DFT results

Within r²SCAN, the (11-20) surface of In3P2As in P3m1 (8.3 Å film) is found to have an electron affinity χ of 3.89 eV. Within optB88-vdW, a 2D sheet of Br4 Nb2 S3 Se1 in No. 8 (3 ML) is found to have an electron affinity χ of 4.39 eV. Within PBEsol+D3(BJ)+SOC, a 4H-germanium(0001) slab in No. 194 (13.1 Å film with H-terminated surfaces) is found to have an electron affinity χ of 4.14 eV. A 2D sheet of ordered Cd0.5Zn0.5Cl2 in No. 12 (2 ML) was studied in revPBE+D3(BJ), where its electron affinity χ equals 3.71 eV. Within optB86b-vdW, a sheet of WMo3SSe7 in Cm (2 layers) (remark: doubtful) is found to have an electron affinity χ of 4.22 eV. A 2D sheet of orpiment (arsenic trisulfide) (1-layer slab) was studied in LDA, where its electron affinity χ equals 3.94 eV. Within LAK, a (110) surface slab of AlAs (aluminum arsenide) (approximately 8 Å thick) is found to have an electron affinity χ of 3.87 eV. a Hg1 P4(010) slab in No. 14 (t_film = 10.4 Å) was studied in r2SCAN+rVV10, where its electron affinity χ equals 4.42 eV.